DFT results

Q: What does transition-state theory on HSE06-D3(BJ)//r²SCAN+rVV10 give for bis(tert-butylimido)bis(dimethylamido)molybdenum adsorbed on a full inhibitor layer of acetic acid (bound by AcOH + OH* → C2H3O2* + H2O; 3.4 per nm²), less one molecule per cell, on amorphous SiO2 film surface with an areal OH density of 4.1/nm² (1.45 nm² cell, gas at 10 Pa) (remark: not checked against measurements; one patch of a glass that a learned potential made; the slab has a lower form; with estimated vibrations)?
A: The log10 of the equilibrium fractional coverage by the intact molecule, ignoring reactions (250 °C) is -6.8.

Q: What does transition-state theory on r²SCAN+rVV10 give for MoOF4 adsorbed on a full inhibitor layer of butanethiol (bound by BuSH → C4H9S* + ½ H2; 5.6 per nm²) on clean TiN(100) (1.78 nm² cell, gas at 10 Pa) (remark: not checked against measurements; its electronic state is in doubt; the adsorbed precursor is ionized, so this holds only at about one per cell; the reference layer relaxed to a lower form; with estimated vibrations)?
A: The log10 of the equilibrium fractional coverage by the intact molecule, ignoring reactions (400 °C) is -7.5.

Q: What does transition-state theory on rev-vdW-DF2//r²SCAN+rVV10 give for Mo(CO)6 adsorbed on a full inhibitor layer of benzaldehyde (bound by benzaldehyde → C7H5O* + ½ H2; 2.0 per nm²), less one molecule per cell, on clean W(110) surface (1.48 nm² cell, gas at 10 Pa) (remark: not checked against measurements; the adsorbed molecule has taken so much charge that it has all but reacted; with estimated vibrations)?
A: The log10 of the equilibrium fractional coverage by the intact molecule, ignoring reactions (250 °C) is 0.0.

Q: What does transition-state theory on HSE06-D3(BJ)//r²SCAN+rVV10 give for tricarbonyl(trimethylenemethane)ruthenium adsorbed on a full inhibitor layer of butylamine (bound by BuNH2 → C4H11N*; 1.7 per nm²), less one molecule per cell, on non-crystalline Si3N4 with 4.3 surface NH2 and 4.3 surface NH per square nanometer (1.16 nm² cell, gas at 10 Pa) (remark: not checked against measurements; one patch of a glass that a learned potential made; the slab has a lower form; with estimated vibrations)?
A: The log10 of the equilibrium fractional coverage by the intact molecule, ignoring reactions (250 °C) is -6.6.

Task: estimate the transition-state theory on optB88-vdW//r²SCAN+rVV10 result for bis(acetylacetonato)dicarbonylruthenium adsorbed on a full inhibitor layer of aniline (bound by aniline → C6H6N* + ½ H2; 1.9 per nm²), less one molecule per cell, on clean Ru(0001) surface (1.57 nm² cell, gas at 10 Pa) (remark: not checked against measurements; with estimated vibrations).
Answer: log10 of the equilibrium fractional coverage by the intact molecule, ignoring reactions (250 °C) 0.0

Task: estimate the transition-state theory on optB88-vdW//r²SCAN+rVV10 result for WCl5 adsorbed on a full inhibitor layer of aniline (bound by aniline + OH* → C6H6N* + H2O; 4.5 per nm²), less one molecule per cell, on amorphous Al2O3 with 7.2 OH per nm² (1.11 nm² cell, gas at 10 Pa) (remark: not checked against measurements; one patch of a glass that a learned potential made; the slab has a lower form; with estimated vibrations).
Answer: log10 of the equilibrium fractional coverage by the intact molecule, ignoring reactions (400 °C) -7.6